[HSE06 on r2SCAN geometries] amorphous InGaZnO4 of low density (5.24 g/cm³), O atom (bonded to 1 In and 2 Ga; 3.06 Å from the defect) at an O vacancy holding one H (charge +1; as H on metal; the missing O was bonded to 2 Ga and 1 Zn; nearest metals Ga at 1.8 Å, Ga at 2.1 Å, Zn at 2.7 Å, In at 3.6 Å and In at 3.9 Å) (remark: such values missed their lab check; a learned potential made the glass): ¹⁷O quadrupole coupling C_Q (eQV_zz/h) = -4.35 MHz